{"formula": "titanium monosilicide", "sg": "#62", "case": "V_Si–Ar complex, Ar adjacent to 5 Ti and 2 Si", "xc": "PBEsol on rescaled r²SCAN geometries", "remark": "not checked against measurements; the small cell strains the interstitial, raising its energy", "binding energy of interstitial Ar to the vacancy (positive if they attract, without zero-point energy) [eV]": 5.77, "binding energy of interstitial Ar to the vacancy (positive if they attract, with zero-point energy from r2SCAN) [eV]": 5.78}
{"formula": "tantalum diboride", "sg": "#191", "case": "vanadium diffusion by exchange with a vacancy, substitutional on the Ta site, paired with V_Ta", "xc": "DFT-r2SCAN", "remark": "this method missed its lab check; the ideal crystal is unstable in this method", "activation energy of diffusion at a fixed vacancy concentration [eV]": 5.74}
{"formula": "HfZrO4", "sg": "P-1", "case": "P on O's site, an ordered alloy, on the 2i site with 1 Hf + 2 Zr + 1 O neighbours at a mean 2.20 Å", "xc": "DD-RSH-CAM", "remark": "the carriers may be the host's own; a charge may not be stable; this method missed its lab check", "lowest stable charge [e]": -3}
{"formula": "•N≡Si2Ga dangling bond with an added F, near the interface of Si3N4 on polar-face GaN", "case": "1.3 Å from the Ga-face GaN (0001) interface (interface 1) into the amorphous Si3N4", "xc": "TASK", "remark": "one site in one model; the glass itself may hold the carrier; a lower structure may be missing; the passivant doesn't stay bonded at the defect; the defect moves or rebonds away from this site; the same calculation in HSE06 missed its lab check", "transition level above valence band of GaN (-1/-2) [eV]": 0.86}
{"formula": "tetragonal (P42/nmc) Hf0.5Zr0.5O2 with Al on 6.25% of the cation sites, Gd on 6.25% of the cation sites and compensating vacancies on 3.12% of the O sites", "case": "stress-free, one quasi-random Hf14Zr14Al2Gd2O62 cell", "xc": "DFT-PBEsol", "remark": "the same calculation in r2SCAN+rVV10 missed its lab check; the tetragonal cell is distorted, and is tetragonal only on average", "energy relative to the polar Pca21 phase [meV per formula unit]": -52.8}
{"formula": "amorphous In-Ga-Zn oxide (In:Ga:Zn = 2:3:1)", "case": "O atom (neighbours Ga at 1.84 Å (which has 4 O), Ga at 1.91 Å (5 O), In at 2.37 Å (5 O), In at 2.39 Å (6 O); 3.91 Å from the defect) at an O vacancy holding one H (charge -1; as H on metal; the missing O was bonded to 2 In, 1 Ga and 1 Zn; nearest metals In at 1.7 Å, Zn at 2.2 Å, Ga at 2.3 Å, In at 3.1 Å and Ga at 3.4 Å)", "xc": "HSE06 on r²SCAN geometries", "remark": "such values missed their lab check; a learned potential made the glass; it may ionize in a larger cell; metals trap two of the electrons, and in HSE06 such forms are almost never as stable as charge +1", "quadrupole coupling C_Q of ¹⁷O [MHz]": 2.71, "field-gradient asymmetry η": 0.46}
{"formula": "tungsten carbide", "sg": "#187", "case": "osmium diffusion by exchange with a vacancy, substitutional on the C site, paired with V_C", "xc": "DFT-r2SCAN", "Bader charge of Os (in the lowest state) [e]": -0.58, "magnetic moment of Os (in the lowest state) [μB]": 0, "relaxation volume (in the lowest state) [Å³]": 12.5, "shortest Os-W distance (in the lowest state) [Å]": 2.39, "shortest Os-C distance (in the lowest state) [Å]": 2.39}
{"formula": "reaction tmm* → CH2C(CH)CH2* + H* on Al/Ru-terminated RuAl(110)", "case": "tmm: trimethylenemethane", "xc": "r²SCAN+rVV10//rev-vdW-DF2", "remark": "not checked against measurements; the slab's lower magnetic state isn't used", "reaction energy (each species adsorbed separately) [eV]": -0.18}
{"formula": "amorphous SiO2 with 4.1 OH groups per square nanometer", "case": "reaction O-H* + O-GeI3* → (O)2GeI2* + HI (later ligand exchange; following O-H* + GeI4 → O-GeI3* + HI; the grafted Ge is bonded to one O of the surface), surface supercell of 1.45 nm²", "xc": "ωB97M-V//r²SCAN+rVV10", "remark": "r2SCAN+rVV10 missed its lab check on barriers; one patch of a glass that a learned potential made", "activation barrier [eV]": 1.53, "reverse barrier (from the adsorbed products) [eV]": 0.85}
{"formula": "amorphous In-Ga-O with In:Ga = 1:2", "case": "Ga atom (neighbours O at 1.82, 1.83, 1.84 and 1.97 Å; nearest metal Ga at 3.07 Å; 2.31 Å from the defect) at interstitial H (charge +1; as a hydroxyl; nearest metals Ga at 2.3 Å, In at 2.6 Å, In at 2.6 Å, Ga at 2.7 Å and Ga at 2.7 Å)", "xc": "LAK on r²SCAN geometries", "remark": "such values missed their lab check; a learned potential made the glass", "quadrupole coupling C_Q of ⁷¹Ga [MHz]": 25.6, "field-gradient asymmetry η": 0.43}
{"formula": "initially bare Rh(100), after adsorbing 0.9 I per nm²", "case": "removal of one surface atom as Rh(g), 1.15 nm² cell", "xc": "rev-vdW-DF2//r²SCAN+rVV10", "remark": "not checked against measurements; an upper bound", "removal energy (at the easiest site found, with any ligands taken from the surface) [eV]": 6.81}
{"formula": "an extra Y atom in amorphous Mo2C", "case": "relaxed from the largest voids, mean over sites", "xc": "RPBE on r²SCAN geometries", "remark": "not checked against measurements; a learned potential made the glass", "solution energy (against bulk Y) [eV]": 0.92}
{"formula": "gas-phase formation of Ta(NH2NH)(CH3)3Cl and HCl from Ta(CH3)3Cl2 and N2H4 by protonolysis", "xc": "ωB97M-V on a saddle from the learned potential OrbMol-v2", "remark": "not checked against measurements; DFT didn't confirm this saddle", "transition-state electronic energy relative to the separated reactants (singlet path, step 1 of 2) [kJ/mol]": -9.8}
{"formula": "gaseous Sn(OEt)4", "case": "name: tetraethoxotin", "xc": "binary-encounter-Bethe (BEB) theory on G0W0 levels//ωB97X-D3(BJ)", "remark": "not checked against measurements", "electron-impact ionization rate coefficient (Maxwellian electrons, kT = 2 eV) [m³/s]": 5.7e-16, "electron-impact ionization rate coefficient (Maxwellian electrons, kT = 3 eV) [m³/s]": 5.3e-15, "electron-impact ionization rate coefficient (Maxwellian electrons, kT = 5 eV) [m³/s]": 3.9e-14, "electron-impact ionization rate coefficient (Maxwellian electrons, kT = 10 eV) [m³/s]": 2.2e-13}
{"formula": "reaction AlCpCl* → Al(Cp)* + Cl* on Al-terminated NiAl(100)", "xc": "harmonic transition-state theory on RPBE//rev-vdW-DF2", "remark": "an adsorbate's ring lies on the surface, and has nearly left its metal", "log10 of the forward rate constant in s⁻¹ (200 °C)": 8.6, "log10 of the forward rate constant in s⁻¹ (300 °C)": 9.3, "log10 of the forward rate constant in s⁻¹ (400 °C)": 9.9, "log10 of the backward rate constant in s⁻¹ (300 °C, per site at unit coverages)": 7.6}
{"formula": "the transition state of the gas-phase oxidative addition Pt(CH2CHCH2)2 + SiH4 → PtH(CH2CHCH2)2(SiH3)", "case": "singlet path", "xc": "ωB97X-D3(BJ)", "magnitude of the imaginary frequency [cm-1]": 93, "total Hirshfeld charge on the first reactant's atoms [e]": 0.05}